{"compound": "free-standing ZrO2 slab (parent phase: tetragonal P42/nmc, orientation: (001), cation layers: 8)", "system": "(a, b, c) = (3.6, 3.6, 5.2) Å for indexing, 2:1 F-for-O exchange on both faces, 2 O replaced per face per 26 Å² cell", "method": "r2SCAN+rVV10", "remark": "not checked against measurements; the film left that phase as it relaxed, and what it became depends on the search", "spacing between cation layers 1 and 2 (counted from the surface, mean of both faces) [Å]": 2.571, "spacing between cation layers 2 and 3 (counted from the surface, mean of both faces) [Å]": 2.547, "spacing between cation layers 3 and 4 (counted from the surface, mean of both faces) [Å]": 2.550, "spacing between cation layers 4 and 5 (counted from the surface, mean of both faces) [Å]": 2.550}
{"compound": "free-standing Hf0.5Zr0.5O2 slab (parent phase: tetragonal P42/nmc, orientation: (101), cation layers: 5)", "system": "2×1 periodicity, adsorbate-free, plane-by-plane Hf/Zr alternation, hkl relative to a 3.6 × 3.6 × 5.2 Å cell", "method": "r2SCAN+rVV10", "remark": "not checked against measurements", "spacing between cation layers 1 and 2 (counted from the surface, mean of both faces) [Å]": 2.891, "spacing between cation layers 2 and 3 (counted from the surface, mean of both faces) [Å]": 2.936}
{"compound": "Pca2_1 HfO2 (001) slab in vacuum (6 cation layers)", "system": "polar direction c, O → 2 Cl exchanges at a density of 1 per 26 Å² per surface, face signs follow the as-cut polarization", "method": "r2SCAN+rVV10", "remark": "not checked against measurements; the film left that phase as it relaxed, and what it became depends on the search", "spacing between cation layers 1 and 2 (counted from the polarization's positive face) [Å]": 2.384, "spacing between cation layers 2 and 3 (counted from the polarization's positive face) [Å]": 2.817, "spacing between cation layers 3 and 4 (counted from the polarization's positive face) [Å]": 2.300, "spacing between cation layers 4 and 5 (counted from the polarization's positive face) [Å]": 2.817, "spacing between cation layers 5 and 6 (counted from the polarization's positive face) [Å]": 2.374}
{"compound": "a free-standing (001) film of 6 cation layers cut from β (C2/m) Ga2O3", "system": "indexed on a 12.2 × 3.0 × 5.8 Å cell, in-plane lattice relaxed, with areas as cut, bare", "method": "r2SCAN+rVV10", "remark": "not checked against measurements", "spacing between cation layers 1 and 2 (counted from the surface, mean of both faces) [Å]": 2.794, "spacing between cation layers 2 and 3 (counted from the surface, mean of both faces) [Å]": 2.989, "spacing between cation layers 3 and 4 (counted from the surface, mean of both faces) [Å]": 2.741}
{"compound": "a free-standing (100) film of 5 cation layers cut from rock salt (Fm-3m) GaN", "system": "bare", "method": "r2SCAN+rVV10", "remark": "not checked against measurements", "spacing between cation layers 1 and 2 (counted from the surface, mean of both faces) [Å]": 2.054, "spacing between cation layers 2 and 3 (counted from the surface, mean of both faces) [Å]": 2.116}
{"compound": "a free-standing (0001) film of 8 cation layers cut from α (corundum, R-3c) Al2O3", "system": "indexed on a 4.8 × 4.8 × 13.0 Å cell, with 1 NH3 taken up on each face per 20 Å² cell", "method": "r2SCAN+rVV10", "remark": "not checked against measurements", "spacing between cation layers 1 and 2 (counted from the surface, mean of both faces) [Å]": 1.812, "spacing between cation layers 2 and 3 (counted from the surface, mean of both faces) [Å]": 2.232, "spacing between cation layers 3 and 4 (counted from the surface, mean of both faces) [Å]": 2.166, "spacing between cation layers 4 and 5 (counted from the surface, mean of both faces) [Å]": 2.154}
{"compound": "a free-standing (001) film of 6 cation layers cut from α-PbO2-type (Pbcn) SnO2", "system": "indexed on a 4.7 × 5.7 × 5.2 Å cell, bare", "method": "r2SCAN+rVV10", "remark": "not checked against measurements", "spacing between cation layers 1 and 2 (counted from the surface, mean of both faces) [Å]": 2.607, "spacing between cation layers 2 and 3 (counted from the surface, mean of both faces) [Å]": 2.630, "spacing between cation layers 3 and 4 (counted from the surface, mean of both faces) [Å]": 2.613}
{"compound": "free-standing (110) film of 10 cation layers cut from zinc blende (F-43m) AlN", "system": "indices based on a 4.4 × 4.4 × 4.4 Å unit cell, 2×2 supercell, coverage of 5 H2O per 54 Å² on each side", "method": "r2SCAN+rVV10", "remark": "not checked against measurements", "spacing between cation layers 1 and 2 (counted from the surface, mean of both faces) [Å]": 1.628, "spacing between cation layers 2 and 3 (counted from the surface, mean of both faces) [Å]": 1.509, "spacing between cation layers 3 and 4 (counted from the surface, mean of both faces) [Å]": 1.558, "spacing between cation layers 4 and 5 (counted from the surface, mean of both faces) [Å]": 1.534, "spacing between cation layers 5 and 6 (counted from the surface, mean of both faces) [Å]": 1.549}
{"compound": "isolated slab of 2 cation layers cleaved from bulk rutile TiO2 (P42/mnm) along the (100) plane", "system": "clean surface", "method": "r2SCAN+rVV10", "remark": "not checked against measurements; the film left that phase as it relaxed, and what it became depends on the search", "spacing between cation layers 1 and 2 (counted from the surface, mean of both faces) [Å]": 1.981}
{"compound": "substrate-free cubic CeO2 film (Fm-3m fluorite phase, (100) orientation, 7 cation layers)", "system": "clean surface", "method": "r2SCAN+rVV10", "remark": "not checked against measurements", "spacing between cation layers 1 and 2 (counted from the surface, mean of both faces) [Å]": 2.747, "spacing between cation layers 2 and 3 (counted from the surface, mean of both faces) [Å]": 2.722, "spacing between cation layers 3 and 4 (counted from the surface, mean of both faces) [Å]": 2.716}